Calculated properties

sodium cobalt selenide (Na2CoSe2) (No. 72) was studied in r2SCAN meta-GGA, where its bipolar splitting equals 0.00 eV.

manganese fluoride (Mn12F23) (No. 44) was studied in r2SCAN+U+rVV10, where its bipolar splitting equals 1.18 eV.

Within r2SCAN meta-GGA, lithium manganese molybdenum fluoride (LiMnMoF6) (No. 163) is found to have a bipolar splitting of 0.31 eV.

Co3OF5 (No. 8) was studied in r2SCAN meta-GGA, where its bipolar splitting equals 0.85 eV.

Fe3Cl8 (C2) was studied in r2SCAN meta-GGA, where its bipolar splitting equals 0.75 eV.

Co3Sb4O6F6 (No. 217) was studied in r2SCAN meta-GGA, where its bipolar splitting equals 0.00 eV.

Within r2SCAN meta-GGA, manganese chromium selenide (MnCr2Se4) (No. 227) is found to have a bipolar splitting of 0.00 eV.

Within r2SCAN+U, MnCr2O4 (Fd-3m) is found to have a bipolar splitting of 0.09 eV.

iron chromium oxide (Fe3Cr3O8) (No. 111) was studied in r2SCAN+U, where its bipolar splitting equals 1.11 eV.

manganese tin sulfide (Mn2SnS4) (No. 65) was studied in r2SCAN meta-GGA, where its bipolar splitting equals 0.00 eV.

manganese dibromide (MnBr2) (No. 10) was studied in r2SCAN+rVV10, where its bipolar splitting equals 0.14 eV.